Calculated properties

Task: estimate the r²SCAN+rVV10 result for SnSbBS<sub>4</sub> (P2<sub>1</sub>, #4).
Answer: elastic constant (C46) 1.1 GPa

Q: What does DFT-r2SCAN give for TbHP<sub>4</sub>O<sub>12</sub> (P2<sub>1</sub>/c, #14)?
A: The elastic constant (C46) is -0.7 GPa.

Q: What does DFT-r2SCAN give for ZrSi<sub>2</sub> (Fddd, #70)?
A: The elastic constant (C11) is 305 GPa, the elastic constant (C12) is 29.8 GPa, the elastic constant (C13) is 79.0 GPa, the elastic constant (C22) is 266 GPa, the elastic constant (C23) is 31.9 GPa and the elastic constant (C33) is 365 GPa.

Q: What does r²SCAN+U give for CrSn<sub>2</sub>V<sub>3</sub>(PO<sub>4</sub>)<sub>6</sub> (P1, #1)?
A: The elastic constant (C44) is 48.5 GPa, the elastic constant (C55) is 59.5 GPa, the elastic constant (C66) is 54.5 GPa, the elastic constant (C14) is 3.6 GPa, the elastic constant (C15) is -1.1 GPa and the elastic constant (C16) is -1.6 GPa.

Task: estimate the DFT-r2SCAN result for Y<sub>2</sub>Ir<sub>4</sub>GaSn<sub>3</sub> (P-4m2, #115).
Answer: elastic constant (C11) 156 GPa, elastic constant (C12) 139 GPa, elastic constant (C13) 133 GPa, elastic constant (C33) 202 GPa and elastic constant (C66) 42.6 GPa

Q: What does r²SCAN+rVV10 give for GaAlBi2 (R3m)?
A: The elastic constant (C11) is 84.7 GPa, the elastic constant (C12) is 29.0 GPa, the elastic constant (C13) is 23.4 GPa, the elastic constant (C33) is 89.7 GPa, the elastic constant (C44) is 22.3 GPa and the elastic constant (C14) is -7.5 GPa.

Task: estimate the DFT-r2SCAN result for Ni<sub>4</sub>Si (I4/m, #87).
Answer: elastic constant (C16) -54.0 GPa

Task: estimate the DFT-r2SCAN result for La<sub>3</sub>Al<sub>4</sub>Si<sub>2</sub> (C2/m, #12).
Answer: elastic constant (C46) -1.1 GPa